Calculated properties

With r²SCAN+rVV10, we obtain for NbMgRbO4 (P21/m, monoclinic) a ΔEf of -2.75 eV per atom.

Calculations on spinel MgSc2Se4 (Fd-3m) with diffusion Monte Carlo on cohesion (with LDA's fixed nodes) yield a cohesive energy E_coh from diffusion quantum Monte Carlo of 4.59 eV per atom.

With DFT (r2SCAN), we obtain for Sr2CuP2O8 (C2/m, monoclinic) a volumetric mass density of 3.85 g/cm3, an energy above the convex hull of competing phases of -11 meV per atom and a cohesion energy of 5.53 eV per atom.

Calculations on PtPdI4 (P-1, triclinic) with r²SCAN+rVV10 yield a volumetric mass density of 6.79 g/cm3, an energy above the convex hull of competing phases of 53 meV per atom and a cohesion energy of 2.90 eV per atom.

Calculations on BaSbO3 (C2/c, monoclinic) with DFT (r2SCAN) yield a volumetric mass density of 6.61 g/cm3 and a cohesion energy of 4.82 eV per atom.

With r²SCAN+U, we obtain for MoPdLiF6 (P42nm, tetragonal) a magnetization M of 0.11 μB per atom.

With hybrid DFT (HSE06), we obtain for perovskite NaSbO3 (Pnma) a calculated smallest valence-to-conduction band separation at the same k-point of 3.14 eV. When NaSbO3 (ilmenite, R-3) is measured, the band gap is 3.6 eV.

Calculations on ThZrO4 (P-4m2) with DD-r²SCANH with spin-orbit coupling yield a calculated Eg of 4.95 eV.